When an O atom (bonded to 2 Ga and 1 Zn; 2.97 Å from the defect) at an O vacancy (charge +2; the missing O was bonded to 2 Ga and 2 Zn; nearest metals Zn at 1.8 Å, Zn at 2.5 Å, Ga at 2.5 Å, Ga at 2.6 Å and Zn at 3.5 Å) in amorphous InGaZnO4 of low density (5.24 g/cm³) is calculated with r²SCAN (remark: such values missed their lab check; a learned potential made the glass; includes a lasting rearrangement of the glass; the sign means little, as η is near 1), the ¹⁷O quadrupolar coupling constant C_Q is -4.91 MHz and the EFG asymmetry parameter η is 1.